First-principles data

G₀W₀@r2SCAN + r2SCAN+rVV10 relaxation energies predicts that an Al atom occupying a Zn lattice site in ZnTe (remark: spin-orbit coupling matters here, and is left out; a charge may not be stable; not converged with the cell's size; not checked against measurements) has a transition level above valence band (+1/-1) of 2.42 eV.
DFT-r2SCAN gives rock-salt GaN with 6.25% Si substitution and 2.08% compensating cation vacancies (both per cation site) (relaxed lattice parameters and positions (zero stress), one Ga44Si3N48 SQS, no configurational averaging) (remark: not checked against measurements) a lattice constant a of 4.201 Å.
HSE06 on r2SCAN+rVV10 geometries gives a vacuum-separated HfO2 (101) slab containing 8 cation planes and constructed from the non-centrosymmetric orthorhombic structure (space group Pca2_1) (polar axis along c, 1 HF adsorbed on each surface per 36 Å² cell) (remark: not checked against measurements; sensitive to the arrangement of H; the k-mesh can miss a band edge) an electron affinity (from the bulk band edge, polarization's positive face) of 1.26 eV and an electron affinity (from the bulk band edge, polarization's negative face) of 4.03 eV.
r2SCAN+rVV10//rev-vdW-DF2 gives the reaction Ni(CH3CH(CH3)NCHCNCH(CH3)CH3)* → Ni* + CH3CH(CH3)NCHCNCH(CH3)CH3* on Si-terminated NiSi2(111) (remark: this method puts whole depositions too far uphill) a reaction energy (each species adsorbed separately) of -0.39 eV.